Calculated properties

rhombohedral ScZrGeTe in R3m was studied in r2SCAN, where its shear modulus of elasticity equals 52 GPa and its E-modulus equals 129 GPa.
Te2SO7 in Pmn21 was studied in r²SCAN+D4, where its shear modulus of elasticity equals 22 GPa and its E-modulus equals 54 GPa.
Within r2SCAN, Mg2SnGeP4 in I-4 is found to have a shear modulus of elasticity of 32 GPa and an E-modulus of 83 GPa.
Within r²SCAN+rVV10, hexagonal CsPbSb in P6_3mc is found to have a shear modulus of elasticity of 12 GPa and an E-modulus of 29 GPa.
CdBi6 in R-3 was studied in r²SCAN+rVV10, where its shear modulus of elasticity equals 16 GPa and its E-modulus equals 44 GPa.
Within r²SCAN+rVV10, cubic Li8Cu3HgGe4 in P-43m is found to have a shear modulus of elasticity of 43 GPa and an E-modulus of 105 GPa.
Within r²SCAN+rVV10, hexagonal NaSrP in P-62m is found to have a shear modulus of elasticity of 32 GPa and an E-modulus of 78 GPa.
trigonal Tl2W3Te7I6 in P31m was studied in r²SCAN+rVV10, where its shear modulus of elasticity equals 3 GPa and its E-modulus equals 8 GPa.
Within r2SCAN, orthorhombic BaN4 in Pnma is found to have a shear modulus of elasticity of 13 GPa and an E-modulus of 34 GPa.
orthorhombic ZrTe5 (zirconium pentatelluride) in Cmcm was studied in r²SCAN+D4, where its shear modulus of elasticity equals 11 GPa and its E-modulus equals 29 GPa. Measurements on it find a Young's modulus of 110 GPa (orthorhombic, single crystal, 298 K, approximate value, flexural mode, vibrating reed).
Ag3CuI4 in P-43m was studied in r²SCAN+rVV10, where its shear modulus of elasticity equals 5 GPa and its E-modulus equals 16 GPa.
Ag3In4AsS6 in R3 was studied in r2SCAN, where its shear modulus of elasticity equals 17 GPa and its E-modulus equals 46 GPa.
tetragonal TaCu3 in P4/mmm was studied in r2SCAN, where its shear modulus of elasticity equals 48 GPa and its E-modulus equals 133 GPa.
rhombohedral Li4H in R-3m was studied in r2SCAN, where its shear modulus of elasticity equals 9 GPa and its E-modulus equals 23 GPa.
LuOsSi3 in I4mm was studied in r2SCAN, where its shear modulus of elasticity equals 52 GPa and its E-modulus equals 138 GPa.
monoclinic Nb5V4O12 in Pm was studied in r²SCAN+U, where its shear modulus of elasticity equals 86 GPa and its E-modulus equals 214 GPa.
orthorhombic In2Al2Bi3As in Cmm2 was studied in r2SCAN, where its shear modulus of elasticity equals 23 GPa and its E-modulus equals 59 GPa.
Within r²SCAN+rVV10, rhombohedral Sr3PbTe4 in R-3m is found to have a shear modulus of elasticity of 23 GPa and an E-modulus of 58 GPa.
orthorhombic Ba3SnTe4Br2 in Cmc2_1 was studied in r2SCAN, where its shear modulus of elasticity equals 9 GPa and its E-modulus equals 23 GPa.
Within r²SCAN+U, orthorhombic MnPt3O6 in Cmmm is found to have a shear modulus of elasticity of 77 GPa and an E-modulus of 206 GPa.
Within r2SCAN, tetragonal Mn3Si (trimanganese silicide) in I4/mmm is found to have a shear modulus of elasticity of 101 GPa and an E-modulus of 247 GPa.
Within r2SCAN, Fr2Cs2Se in R-3m is found to have a shear modulus of elasticity of 2 GPa and an E-modulus of 5 GPa.
Within r2SCAN, orthorhombic MoReOsB6 in Ama2 is found to have a shear modulus of elasticity of 273 GPa and an E-modulus of 644 GPa.
Within r2SCAN, monoclinic Ca3HfSi2O9 in P2_1/c is found to have a shear modulus of elasticity of 59 GPa and an E-modulus of 151 GPa.
monoclinic Mg9HfV3O14 in Pm was studied in r²SCAN+U, where its shear modulus of elasticity equals 107 GPa and its E-modulus equals 258 GPa.
Within r2SCAN, tetragonal WMoN in P4/nmm is found to have a shear modulus of elasticity of 145 GPa and an E-modulus of 381 GPa.
Within r2SCAN, monoclinic ScHf2Ta3C6 in C2/m is found to have a shear modulus of elasticity of 216 GPa and an E-modulus of 516 GPa.
Within r2SCAN, trigonal Ba3Sn2SbO9 in P-3m1 is found to have a shear modulus of elasticity of 92 GPa and an E-modulus of 229 GPa.
SnTa2O6 in C2/c was studied in r2SCAN, where its shear modulus of elasticity equals 71 GPa and its E-modulus equals 180 GPa.
Within r2SCAN, olivine-type Mn2GeTe4 is found to have a shear modulus of elasticity of 19 GPa and an E-modulus of 49 GPa.
Within r2SCAN, orthorhombic InWO4 in Pnma is found to have a shear modulus of elasticity of 13 GPa and an E-modulus of 31 GPa.
trigonal GaAlGeSiAs2 in P3m1 was studied in r2SCAN, where its shear modulus of elasticity equals 51 GPa and its E-modulus equals 125 GPa.